Computed values

With r2SCAN, we obtain for NaCrP2S7 in C2 a conduction-band effective mass of 4.40 m0.
Calculations on trigonal TiNi3Al2 in P-3m1, no. 164 with r2SCAN yield an average interband ε₂ between 800 and 2500 nm of 32.
With r2SCAN, we obtain for cubic MgTiNiRh in F-43m, no. 216 a μ0M of 0.081 T and a degree of spin polarisation at the Fermi energy of -14 %.
Calculations on trigonal TlSrMoF6 in P-31c, no. 163 with r2SCAN+U yield an n-type DOS effective mass of 0.55 m0, an effective density of states in the conduction band at 300 K of 1e+19 per cm³, an energy distance to the next-lowest conduction band with the same spin orientation of 0.56 eV, a separation between the spin-up and spin-down conduction band minima of 0.08 eV, a hole effective mass mh* of 5.1 m0 and a density-of-states mass md* for holes of 3.9 m0.